Q: What does HSE06 give for YScIn2N4 (C2/m) (-1.2% biaxial strain in the (001) plane)?
A: The calculated electronic band gap is 3.04 eV.

Task: estimate the HSE06 result for Ga2AlPAs2 (I-4m2).
Answer: calculated electronic band gap 2.15 eV

Q: What does r2SCAN0 give for zinc blende indium phosphide (+1.6% uniaxial strain along [110])?
A: The calculated electronic band gap is 2.16 eV.
When unstrained InP (F-43m) is measured, the band gap is 1.35 eV (300 K).

Q: What does r2SCAN+rVV10+SOC give for CrB-type ScSi (Cmcm)?
A: The calculated electronic band gap is 0.00 eV.
In the lab, it shows a band gap of 0 eV (metallic, no gap).